ScTaO4 (I41md) was studied in RPBE, where its electron band mass equals 0.94 m₀. In2GaAl3P6 (P31m, trigonal) was studied in PBE (remark: doubtful), where its electron band mass equals 0.35 m₀. LiAsSe2 (C2/m, monoclinic) was studied in r2SCAN, where its electron band mass equals 0.25 m₀. A 2D sheet of ordered W0.5Mo0.5S1.5Se0.5 (Cm, monoclinic) (1 monolayer) was studied in rev-vdW-DF2 (remark: doubtful), where its electron band mass equals 0.46 m₀. Within RPBE, ordered Hf0.5Zr0.5Si0.5Ge0.5O4 (I-4m2, tetragonal) is found to have an electron band mass of 0.77 m₀. InGaS3 (R3c, rhombohedral) was studied in LDA (remark: doubtful: the gap is so narrow that the bands may be inverted), where its electron band mass equals 0.06 m₀. Cs2SnCl6 (I4/mmm, tetragonal) was studied in r2SCAN+rVV10, where its electron band mass equals 0.54 m₀. Within GLLB-SC, a sheet of Mo2S3Se (Cm) (1 layer) is found to have an electron band mass of 0.50 m₀. Within PBEsol, ScInO3 (R-3, rhombohedral) is found to have an electron band mass of 0.43 m₀. Within LDA, ordered Na0.5Li0.5GeSiN3 (Cm, monoclinic) is found to have an electron band mass of 0.39 m₀. Within r2SCAN+D3(BJ), 4H-PbI2 (P63mc) is found to have an electron band mass of 0.36 m₀. A 2D sheet of BiSbSeTe2 (R3m, rhombohedral) (2 monolayers) was studied in PBE+D3(BJ), where its electron band mass equals 0.09 m₀.